Calculated properties

Calculations on [1-210]-tilt (30-31) symmetric grain boundary in hexagonal close-packed osmium with PBEsol (remark: not checked against measurements) yield a work of separation of 5.82 J/m².

With r²SCAN, we obtain for the Σ59 (553)[1-10] symmetric tilt grain boundary in bcc W (remark: not checked against measurements) a work of separation of 4.95 J/m².